The (100) surface plane of Sr7Ca3 (space group P-1) (11.1 Å film) was studied in r2SCAN+D3(BJ), where its electron work function equals 2.52 eV.
A (101) film of TiBi2 (about 9 Å thick, with Sb for the outermost Bi) was studied in DFT (r2SCAN), where its electron work function equals 4.17 eV.
The (100) surface plane of Al4PAs2Sb (space group I-42m) (8.6 Å film) was studied in SG4, where its electron work function equals 4.79 eV.
Within r2SCAN+D3(BJ)-ATM, the (110) surface plane of Sc4Zr5 (space group I4/mmm) (20.2 Å film) is found to have an electron work function of 3.12 eV.
The (10-10) surface plane of delafossite CuGaO2 (6.0 Å film) was studied in DFT (r2SCAN), where its electron work function equals 6.00 eV.
Within mBEEF, the (101) surface plane of ScTi2Ru3 (space group P4/mmm) (11.7 Å film) is found to have an electron work function of 3.67 eV.
Within optPBE-vdW, the (100) surface plane of TiNi2Cu (space group Pmmn) (4.2 Å film) is found to have an electron work function of 4.66 eV.
The (11-20) surface plane of CuZnTe2 (space group P3m1) (4.1 Å film) was studied in hybrid DFT (HSE06), where its electron work function equals 5.73 eV.
Within DFT (PBEsol), the (001) surface of Pt5Pd4 (space group Immm) (11.7 Å film) is found to have an electron work function of 5.60 eV.
Within DFT (LDA), a (0001)-oriented slab of MgGa2 (about 10 Å thick, with Sn for the outermost Ga) is found to have an electron work function of 4.73 eV.
The (110) surface plane of Ba2IrAuGe (space group P4/nmm) (6.5 Å film) was studied in DFT (PBEsol), where its electron work function equals 2.53 eV.
Within DFT (PBEsol), the (110) surface plane of IrCu (space group P4/nmm) (7.7 Å film) is found to have an electron work function of 5.30 eV.
The (110) surface plane of TiFeCuAl (space group F-43m) (12.4 Å film) was studied in DFT (LDA), where its electron work function equals 4.49 eV.
The (100) surface plane of Y2ScAu (space group Imm2) (10.7 Å film) was studied in DFT (r2SCAN), where its electron work function equals 3.19 eV.
The (001) surface of CaPt4Ge2 (space group P42/mnm) (3.9 Å film) was studied in hybrid DFT (HSE06), where its electron work function equals 4.14 eV.
Within optB88-vdW, the (11-20) surface plane of HfTiN2 (space group R-3m) (9.3 Å film) is found to have an electron work function of 3.27 eV.